Simulation summary

According to AM05+U, La2EuCaMg2 [I4/mmm, No. 139] has a D(E) averaged from about 0.4 eV below to about 0.4 eV above EF of 1.150 states/eV per atom, a degree of spin polarisation around EF of 2.17 % and a largest local spin magnetic moment μ_spin of 6.809 Bohr magnetons.